A lead dopant on a magnesium site (Pb_Mg) in MnMgP in P4/nmm (1 in every 8 substituted) was studied in DFT-PBEsol, where its D(E) averaged from about 0.4 eV below to about 0.4 eV above E_F equals 0.620 states/eV per atom, its spin polarisation in the vicinity of the Fermi level equals -21.90 %, its total magnetic moment per cell equals 9.195 μ_B and its maximum spin magnetic moment on a single atom equals 1.547 μ_B.
A copper dopant on a cobalt site (Cu_Co) in AlCo₄Sc in F4̄3m (1 in every 16 substituted) was studied in DFT-PBEsol, where its D(E) averaged from about 0.4 eV below to about 0.4 eV above E_F equals 1.160 states/eV per atom, its spin polarisation in the vicinity of the Fermi level equals -38.58 % and its maximum spin magnetic moment on a single atom equals 0.938 μ_B.
Nb₁₀Si₇ in P3̄1m was studied in DFT-HSE06, where its D(E) averaged from about 0.4 eV below to about 0.4 eV above E_F equals 0.392 states/eV per atom.
Within DFT-PBEsol, Ni₄CaSi₂ in P4₂/mnm is found to have a D(E) averaged from about 0.4 eV below to about 0.4 eV above E_F of 0.567 states/eV per atom, a G_H of 71.41 GPa, a Young's modulus (Voigt–Reuss–Hill average) of 185.6 GPa, an elastic stiffness c11 of 202.0 GPa, an elastic stiffness c12 of 114.6 GPa and an elastic stiffness c13 of 131.4 GPa.
A copper dopant on a silver site (Cu_Ag) (next to 12 Ag) in AlAg₂ in P4/nmm (1 in every 16 substituted) was studied in DFT-HSE06 (remark: doubtful), where its D(E) averaged from about 0.4 eV below to about 0.4 eV above E_F equals 0.322 states/eV per atom.
Ir2Co8NiPt in C2 was studied in BEEF-vdW, where its D(E) averaged from about 0.4 eV below to about 0.4 eV above E_F equals 1.238 states/eV per atom, its spin polarisation in the vicinity of the Fermi level equals -39.24 % and its maximum spin magnetic moment on a single atom equals 1.762 μ_B.
Within DFT-r2SCAN, a silicon dopant on a palladium site (Si_Pd) in CsCl-type PdMn (1 in every 16 substituted) is found to have a D(E) averaged from about 0.4 eV below to about 0.4 eV above E_F of 0.472 states/eV per atom, a total magnetic moment per cell of 0.000 μ_B and a maximum spin magnetic moment on a single atom of 4.271 μ_B.
A neutral native phosphorus interstitial (Pᵢ) in GaCa₄P in P4/mmm (24-atom simulation cell) was studied in DFT-PBEsol, where its D(E) averaged from about 0.4 eV below to about 0.4 eV above E_F equals 0.442 states/eV per atom.
Within vdW-DF-cx, a zinc dopant on an iron site (Zn_Fe) in hexagonal SnFe₃ (1 in every 18 substituted) is found to have a D(E) averaged from about 0.4 eV below to about 0.4 eV above E_F of 0.758 states/eV per atom, a spin polarisation in the vicinity of the Fermi level of -25.91 %, a total magnetic moment per cell of 40.26 μ_B and a maximum spin magnetic moment on a single atom of 2.438 μ_B.
Within DFT-HSE06, a silver dopant on a gold site (Ag_Au) in CuAuBa in P6̄m2 (1 in every 8 substituted) (remark: doubtful) is found to have a D(E) averaged from about 0.4 eV below to about 0.4 eV above E_F of 0.338 states/eV per atom.
Within PBEsol+SOC, Fe₄Sc₂SiGeC₂ in Amm2 is found to have a D(E) averaged from about 0.4 eV below to about 0.4 eV above E_F of 0.881 states/eV per atom.
Within DFT-r2SCAN, PtAgBi6 in R-3 (remark: doubtful) is found to have a D(E) averaged from about 0.4 eV below to about 0.4 eV above E_F of 0.454 states/eV per atom.